First-principles data

r2SCAN+SOC run on AuCu7 [Fm-3m, no. 225], neutral Au vacancy (V_Au), 32-atom simulation cell, Cu-rich chemical potentials finished: formation energy = 1.41 eV